Compound	Symmetry	System	Functional	Result
CuGe₂Zn₃O₆	P4mm, no. 99	-	rev-vdW-DF2	V/N 13.8 Å3/atom
PtRhCo₂	P3m1, no. 156	same cell size and shape as Ru₂RhPt	DFT-PBE	net magnetic moment μ 1.11 μ_B/atom